Calculated properties

Formula; Method; Remark; Static dielectric constant
amorphous Hf76La16Si8 oxynitride with 44% N; r²SCAN; a learned potential made the glass; 21.689
HfO2-SiO2-ZrO2-Y2O3 glass (molar ratio 48.2:31.4:15.7:4.7); r²SCAN; a learned potential made the glass; 13.497
In2O3-Ga2O3-SiO2 glass (molar ratio 48.2:33.6:18.2); r²SCAN; a learned potential made the glass; 13.471
TiO2-doped GeO2 glass (14 mol% TiO2); r²SCAN; a learned potential made the glass; 6.408
In0.72Ga0.28O1.5 glass; r²SCAN; a learned potential made the glass; 14.969
amorphous Sb24Ge20Se30Te26; r²SCAN; a learned potential made the glass; 28.101
ZrO2/Al2O3-doped HfO2 glass (8.2 mol% ZrO2 and 3.1 mol% Al2O3); r²SCAN; a learned potential made the glass; 19.870
Ta2O5-doped Al2O3 glass (17 mol% Ta2O5); r²SCAN; a learned potential made the glass; 10.793